Simulation summary

RPBE on r2SCAN geometries run on Ta₄N₅ [I4/m], Ruᵢ migration (remark: not checked against measurements; a lower path may be missing) finished: barrier to long-range 3D migration = 3.57 eV, formation energy of the highest transition state for Ru migration, referenced to bulk Ru = 7.39 eV
DFT (r2SCAN) run on diffusion of the pair of substitutional Co and a vacancy on Cu sites along the (112)[1-10] symmetric tilt grain boundary in θ-CuAl2 (remark: not checked against measurements; a path might leave an antisite behind; a lower path may exist) finished: diffusion barrier along [11̄0] = 2.88 eV, diffusion barrier along [111̄] = 2.88 eV, lowest-direction migration energy relative to bulk = 0.67 eV, migration barrier in the easiest direction minus the bulk's, plus the segregation energy = -0.51 eV